monoclinic HfO2(-111) hydroxylated to 2.3 OH/nm² at terminal sites and 2.3 OH/nm² at bridging sites, reaction MoF6 → MoF5* + F*, 1.31 nm² supercell by r2SCAN+rVV10 (remark: not checked against measurements; other bonds change too) -> reaction energy to the adsorbed products, relative to the separated reactants -2.33 eV